1. nickel gallate (NiGa2O4) (No. 160), +1.5% uniaxial strain along [0001]: PBE average strain perpendicular to the loading direction -0.385 %
2. SrPbTi2O6 (P4/mmm), -3% uniaxial strain along [001]: r2SCAN computed minimum vertical band gap 2.351 eV
3. In4Te2SeS (No. 156), -3% biaxial strain in the (0001) plane: SevenNet-l3i5+D3(BJ) (machine-learned potential) volume per atom 31.1 Å3/atom
4. nickel (Ni), +2.4% biaxial strain in the (111) plane, other dimensions held: EAM (force field) E_strain 15.91 meV/atom, average in-plane stress (tensile positive) 9.086 GPa